Task: estimate the r2SCAN+rVV10 result for the removal of one surface atom as ZrBr(g) on bare ZrN(100) following bromine adsorption, 2.4 × 10¹⁴ cm⁻² Br added (0.84 nm² cell) (remark: not checked against measurements; an upper bound).
Answer: lowest removal energy found among the sites, with any ligands supplied by the surface 8.54 eV